DFT results

Calculations on the reactant complex for gas-phase oxidative addition of H2S to RhCl(PF3) to give RhH(SH)Cl(PF3) (triplet electronic state) with r2SCAN-D4//ωB97X-D3(BJ) (remark: not checked against measurements) yield an enthalpy at 298 K relative to the separated reactants of -80.9 kJ/mol.
Calculations on the Zr(Si)–Hf(Si) pair in alpha-quartz silica (lowest-energy structure taken separately for each charge) with DFT (r2SCAN) (remark: the pair may not be bound; not checked against measurements) yield a relaxation volume (charge 0) of 39.7 Å³, a slope of the formation energy with tensile biaxial strain in the (001) plane (charge 0) of -175 meV/%, a slope of the formation energy with tensile strain under uniaxial stress along [100] (charge 0, minimum over orientations) of -114 meV/% and a slope of the formation energy with tensile strain under uniaxial stress along [100] (charge 0, maximum over orientations) of -40 meV/%.